ZrNiSn in Cmcm by vdW-DF-cx (remark: doubtful: it includes the strain energy of another functional's geometry) -> formation energy -0.42 eV/atom
CSi4 in #141 by LDA (remark: doubtful: it includes the strain energy of another functional's geometry) -> formation energy 0.24 eV/atom
PbCdAg2O4 in #10 by r2SCAN -> volume 14.1 Å³/atom
AgPt5P in #123 by r2SCAN -> volume 15.5 Å³/atom
HgSn4PbSe6 in #10, (010) biaxial strain, ε = +1% by WC -> density of states within about 0.4 eV of the Fermi level 0.201 states/eV per atom
InGeBi in Cm by r2SCAN -> density of states within about 0.2 eV of the Fermi level 0.413 states/eV per atom
Rb3ClBr2 in #164, in the unit cell of Cs3ClBr2 by HSE06 -> bulk modulus 5 GPa
Sn3V2Hf in #63 by PBE -> volume 20.2 Å³/atom
Al6WTi in #12, uniaxial strain ε = +0.5% along [100] by r2SCAN -> lattice constant a 9.252 Å, lattice constant b 3.773 Å, lattice constant c 7.631 Å, density 5.391 g/cm³, mean distance to the nearest neighbour 2.679 Å, shortest distance from Ti to its first shell of neighbours 2.681 Å
Ni9GeSb2 in #123 by HSE06 -> lowest optical phonon at the zone centre (negative if imaginary) 84.04 cm⁻¹
C6HI2N3O6 in #5 by SevenNet-l3i5+D3(BJ) (machine-learned potential) -> formation energy -0.05 eV/atom
Sn2GeSi5 in #38 by PET-MAD-S 1.6 (machine-learned potential) -> bulk modulus 70 GPa